Calculated properties

At the B3LYP-D4/C-PCM level, the cleavage of the Si–O bond in Si(CH<sub>3</sub>)<sub>3</sub>-OSi(OH)<sub>3</sub> (a model cluster for a silylated oxide or low-k dielectric) by aqueous HF<sub>2</sub>⁻ (3 further explicit waters, etchant at 1 mol/L, associative path) (remark: this method missed its lab check) shows a free energy rise between the two structures that determine the ωB97M-V barrier (25 °C) of 96.2 kJ mol⁻¹.
According to B3LYP-D4/C-PCM, Si-Si bond cleavage in SiH<sub>2</sub>(SiH<sub>3</sub>)-SiH<sub>3</sub> (a cluster model of silicon) by F⁻ in aqueous solution (3 further explicit waters, etchant at 1 mol/L, associative path) (remark: this method missed its lab check; rough, as its top isn't a saddle) has a free energy rise between the two structures that determine the ωB97M-V barrier (25 °C) of 124.5 kJ mol⁻¹.
According to B3LYP-D4/C-PCM, the cleavage of the Si–O bond by aqueous OH⁻ in the Si(OSiH<sub>3</sub>)(OH)<sub>2</sub>-OSiH<sub>3</sub> cluster model of SiO<sub>2</sub> (3 further explicit waters, etchant at 1 mol/L, associative path) (remark: this method missed its lab check) has a free energy rise between the two structures that determine the ωB97M-V barrier (25 °C) of 72.9 kJ mol⁻¹.
According to B3LYP-D4/C-PCM, the aqueous cleavage of the Si-Cl bond of SiCl2(OH)-Cl by HF (3 further explicit waters, etchant at 1 mol/L, associative path) (remark: this method missed its lab check) has a free energy rise between the two structures that determine the ωB97M-V barrier (25 °C) of 51.6 kJ mol⁻¹.
According to B3LYP-D4/C-PCM, the aqueous cleavage of the Si-N bond of Si(OSiH3)2(NH2)-NHSiH3 (a cluster model of silicon oxynitride) by water (helped by H3PO4) (3 further explicit waters, etchant at 1 mol/L, associative path) (remark: this method missed its lab check; probably overstates the barrier, as another protonated group would leave first; ωB97M-V's Si-N barriers are far below those from measured etch rates) has a free energy rise between the two structures that determine the ωB97M-V barrier (25 °C) of 28.8 kJ mol⁻¹.
At the B3LYP-D4/C-PCM level, the aqueous cleavage of the Zr-N bond of Zr(OH)3-NHZr(OH)3 (a cluster model of the oxidised surface of a nitride of Zr) by HCl (3 further explicit waters, etchant at 1 mol/L, its parts already together, a path on which the metal first binds the new group) (remark: this method missed its lab check; rough, as its top isn't a saddle; the metal has fewer neighbors than in many solids, so may react far more easily than its film; the metal may hold too few waters; ωB97M-V's barriers on metals are below measured ones; forms with a further bridge, which can be much lower, were left out) shows a free energy rise between the two structures that determine the ωB97M-V barrier (25 °C) of 53.4 kJ mol⁻¹.
At the B3LYP-D4/C-PCM level, the aqueous cleavage of the Si-Cl bond of SiH3-Cl by OH⁻ (3 further explicit waters, etchant at 1 mol/L, direct path with no adduct) (remark: this method missed its lab check; rough, as its top isn't a saddle) shows a free energy rise between the two structures that determine the ωB97M-V barrier (25 °C) of 35.4 kJ mol⁻¹.
At the B3LYP-D4/C-PCM level, the cleavage of the Si–F bond in the Si(SiH<sub>3</sub>)<sub>3</sub>–F cluster model of halogen-etched silicon by OH⁻ in aqueous solution (3 further explicit waters, etchant at 1 mol/L, associative path) (remark: this method missed its lab check; rough, as its top isn't a saddle) shows a free energy rise between the two structures that determine the ωB97M-V barrier (25 °C) of 27.9 kJ mol⁻¹.